{"formula": "Al2PAs", "sg": "No. 160", "xc": "DFT-PBEsol", "vt (polycrystal) [km s⁻¹]": 3.720, "elastic Debye temperature θD [K]": 442.0}
{"formula": "Si3Ge5", "sg": "No. 215", "xc": "DFT-PBE", "vt (polycrystal) [km s⁻¹]": 3.580, "elastic Debye temperature θD [K]": 416.3}
{"formula": "Na2CuAgCo4O8", "sg": "No. 2", "xc": "PET-OMAD-S (machine-learned potential)", "vt (polycrystal) [km s⁻¹]": 2.713, "elastic Debye temperature θD [K]": 427.2}
{"formula": "AlB5P5N", "sg": "No. 157", "xc": "PET-MAD-S 1.6 (machine-learned potential)", "vt (polycrystal) [km s⁻¹]": 6.737, "elastic Debye temperature θD [K]": 971.1}
{"formula": "Hf6Al2CN", "sg": "C2/m", "xc": "PET-MAD-S 1.6 (machine-learned potential)", "vt (polycrystal) [km s⁻¹]": 2.840, "elastic Debye temperature θD [K]": 364.3}
{"formula": "Y4NiPt3Sb4", "sg": "No. 215", "xc": "SevenNet-l3i5 (machine-learned potential)", "vt (polycrystal) [km s⁻¹]": 2.046, "elastic Debye temperature θD [K]": 238.2}
{"formula": "Li4Ag4SO3", "sg": "No. 44", "xc": "SevenNet-0 (machine-learned potential)", "vt (polycrystal) [km s⁻¹]": 1.502, "elastic Debye temperature θD [K]": 200.2}
{"formula": "AlGa2P3O12", "sg": "No. 5", "xc": "SevenNet-0 (machine-learned potential)", "vt (polycrystal) [km s⁻¹]": 3.053, "elastic Debye temperature θD [K]": 418.0}
{"formula": "Ag4Bi4Se7S", "sg": "R3m", "xc": "PET-OMat-S (machine-learned potential)", "vt (polycrystal) [km s⁻¹]": 1.476, "elastic Debye temperature θD [K]": 169.4}
{"formula": "CaMg3Se4", "sg": "Pm-3m", "xc": "DFT-r2SCAN", "vt (polycrystal) [km s⁻¹]": 3.240, "elastic Debye temperature θD [K]": 380.6}